Simulation summary

HfO₂ (space group Pca2₁), defect pair of Sc substituting for Hf and Zr substituting for Hf, charge 0, spin 1/2, about C1 symmetry, nucleus: Hf with 7 O at 2.03 to 2.24 Å, 2.24 Å from the atom with the most spin by hybrid DFT (HSE06) (remark: the electron may be partly the host's own) -> net spin on the atom (in its Voronoi cell) -0.010 electrons, net p spin on the atom (in its PAW sphere) -0.001 electrons, net d spin on the atom (in its PAW sphere) -0.010 electrons
3C-CSi (space group F-43m), defect pair of antisite C on the Si sublattice and N substituting for C, 3C polytype, charge 0, spin 1/2, about C3v symmetry, nucleus: Si with 4 C at 1.87 to 1.94 Å, 3.05 Å from the atom with the most spin, mean of 6 alike by r2SCAN on HSE06 geometries -> net spin on the atom (in its Voronoi cell) 0.019 electrons